Compound  Space group  Case  Functional  Remark  Computed band gap [eV]
NaAlSbH  R3m  -  B1WC  -  2.08
IrPt2  C2/m  -  HSE06  -  0.00
AsPO2F6  P-1  -  LDA  -  4.87
ordered AlP0.2As0.8  I-4m2  -  HSEsol  -  2.02
Ta4NiIr7  C2/m  +2% biaxial strain in the (001) plane  optB86b-vdW  -  0.00
NaFeO3  R-3c  -  HSE06  not the ground state  0.46
BaNbRhAs2  I-4m2  -  AM05  -  0.00
CuInSb  Fmmm  -  HSE06  -  0.00
Sr2Sn3O8  C2/m  -  PBEsol  -  2.43
In3AsS3  Cm  under uniaxial strain of +4.5% in the [001] direction, other dimensions fixed  HSE06  -  0.84
YInCu2Te4  P2/m  -  GW (G0W0 from r2SCAN)  -  0.24
TiNiGa  P-62m  +1% isotropic strain within the (10-10) plane  TASK  -  0.00